According to DFT (LDA), MgAs₂O₆ (space group No. 162) (-2.4% axial strain along [112̄0] at fixed cross-section) has a calculated E_g of 3.7 eV.
According to DFT-r2SCAN, Cd₂Hg₂SeTe₃ (space group No. 25) has a calculated E_g of 0.2 eV.
According to DFT-HSE06, KAuF₄ (space group No. 140) has a calculated E_g of 4.8 eV.
According to DFT-HSE06, LuIr (space group No. 194) (ε_[0001] = -1.2%, uniaxial) has a calculated E_g of 0.0 eV.